First-principles data

[DFT-LDA] CaCrRh2 (space group P4/mmm), at 12 GPa: D(E) averaged from about 0.2 eV below to about 0.2 eV above E_F = 1.126 states/eV per atom, mean carrier speed at the Fermi energy = 2.605 10⁵ m/s, largest atomic spin magnetic moment = 0.000 Bohr magnetons, spin polarization around the Fermi energy = 12.14 %
[r2SCAN meta-GGA] Cr2AgCu intermetallic (space group P4/mmm): magnetic moment = 0.0 μ_B/atom
[DFT-LDA] NiLi8 intermetallic (space group I4/mmm): theoretical band gap = 0.0 eV
[DFT-LDA] TaMnRhPt intermetallic (space group Pmmm), uud spin arrangement: largest atomic spin magnetic moment = 2.058 Bohr magnetons
[r2SCAN+D3(BJ)] Pt3S3Se2Te (space group P3m1), -1% (0001) biaxial strain: lattice strain perpendicular to the (0001) planes = 2.315 %
[v2-sregTM] NaCl-type GaTe, P = 6 GPa: D(E) averaged from about 0.2 eV below to about 0.2 eV above E_F = 0.365 states/eV per atom, mean carrier speed at the Fermi energy = 12.18 10⁵ m/s
[GLLB-SC] Al3GaSe6 (space group Cm), +3% biaxial strain in the (001) plane: theoretical band gap = 3.4 eV
[DFT (PBEsol)] Ti12Cu3Ni intermetallic (space group I4/mmm), +2% uniaxial deformation along [110]: theoretical band gap = 0.0 eV
[WC] Br4IIn5 (space group C2/m), under +1.2% shear between [001] and [010] (remark: doubtful): effective mass of electrons = 0.23 m0
[r2SCAN meta-GGA] copper hafnium zirconium arsenide (Cu6Hf2ZrAs6) (space group P-31m): cell volume per atom = 17 A^3/atom
[DFT (PBEsol)] Ca2LaIn9 intermetallic (space group I4/mmm), ordering with I4/mmm symmetry, 67% of pairs unlike: D(E) averaged from about 0.4 eV below to about 0.4 eV above E_F = 0.515 states/eV per atom, Γ-point frequency of the computational cell's topmost phonon branch = 196.0 cm-1, E − E(P4/mmm ordering) = 3.803 meV atom⁻¹
[DFT (PBEsol)] LiHfRhPb intermetallic (space group F-43m): heat of formation = -0.5 eV/atom
[r2SCAN meta-GGA] BaSrRhGe (space group R3m): D(E) averaged from about 0.2 eV below to about 0.2 eV above E_F = 0.999 states/eV per atom
[DFT (PBEsol)] magnesium manganese telluride (MgMn3Te4) (space group P-43m) (remark: not the ground state): incompressibility = 42 GPa
[vdW-DF-cx] strontium niobium nitride (Sr3NbN3) (space group Cmcm), same cell size and shape as Ca3NbN3: effective mass of electrons = 0.67 m0
[BEEF-vdW] WMo5Al2 (space group P-4m2): D(E) averaged from about 0.2 eV below to about 0.2 eV above E_F = 0.459 states/eV per atom